DFT results

[HSE06] Zr3Pt2NiGe3 in P3m1: calculated bandgap = 1.2 eV
[r2SCAN] zirconium dodecaboride in Fm-3m, +2% equibiaxial strain in (001), other strain components zero: calculated bandgap = 0.0 eV; vs measured: unstrained ZrB12 (Fm-3m): band gap = 0 eV (a metal, no gap)
[SCAN] Ga4TeSe3 in Cm: calculated bandgap = 1.0 eV
[GW (G₀W₀@HSE06)] NaNbWO6 in P-421m, -0.5% biaxial strain in the (001) plane: calculated bandgap = 4.3 eV